tetragonal LaHfZn2 in P4/mmm | r2SCAN | width of hyperbolic range: 0.00 eV | mean interband ε2 from 800 to 2500 nm: 33
Y2Pd3ZnGa4 in P-4m2 | r2SCAN | states at the Fermi level per eV per atom of its element (Y 4d): 0.89 | states at the Fermi level per eV per atom of its element (Pd 4d): 0.26 | states at the Fermi level per eV per atom of its element (Zn 3d): 0.017 | states at the Fermi level per eV per atom of its element (Ga 4s): 0.041 | states at the Fermi level per eV per atom of its element (Ga 4p): 0.59
cubic MgNiRhGe in F-43m | r2SCAN | formation energy: -0.38 eV per atom
Li2GaGeS4 in Pmn21 | r2SCAN | nearest neighbours (Ga–S): 2.28 Å | nearest neighbours (Ge–S): 2.30 Å | nearest neighbours (Li–S): 2.43 Å
monoclinic Y6BiSb2As3 in C2/m | r2SCAN+rVV10 | band centre from the Fermi level (filled shells, Sb 5s): -9.06 eV | electrons per atom (filled shells, Sb 5p): 3.9 | band centre from the Fermi level (filled shells, Sb 5p): -2.14 eV | electrons per atom (filled shells, As 4s): 1.5 | band centre from the Fermi level (filled shells, As 4s): -10.65 eV | electrons per atom (filled shells, As 4p): 4.0
monoclinic C14H18N4 in Pc | r2SCAN+rVV10 | formation energy: -0.03 eV per atom
tetragonal MnSnRuO6 in P42nm | r2SCAN+U | hole mass (in the ab plane): 3.2 m_e | hole mass (along c): 0.63 m_e
Cs2TiO2S in Cmcm | r2SCAN | electron density of states mass: 1.2 m_e | effective density of conduction states at 300 K: 3.4e+19 per cm³ | distance to the next conduction band: 0.09 eV | hole mass: 1.5 m_e | hole density of states mass: 1.6 m_e | effective density of valence states at 300 K: 5.1e+19 per cm³